Calculated properties

Crystal & Symmetry & Case & Functional & Result \\
\hline
NaO3Sb & R-3 & on the lattice of NaBiO3 & GLLB-SC & effective mass of electrons 0.49 m0 \\
AlBiRh4Zr2 & R-3m & - & rVV10 & electronic density of states near the Fermi level (within about 0.2 eV) 0.452 states/eV per atom \\
CsK & Pm-3m & -3% biaxial strain in the (001) plane & DFT (r2SCAN) & lowest Γ-point phonon frequency excluding acoustic modes (imaginary reported as negative) 50.60 cm^-1 \\
Bi4IO4P & C2/m & -0.75% biaxial strain in the (001) plane & revPBE+D3(BJ) & computed minimum direct band gap 0.253 eV \\